Computed values

Sb2Se2Te (space group R-3m) (under uniaxial strain of -3% in the [0001] direction) was studied in r2SCANh, where its theoretical band gap equals 0.53 eV. Within HSE06+D3(BJ), gallane (space group Immm) is found to have a theoretical band gap of 0.00 eV.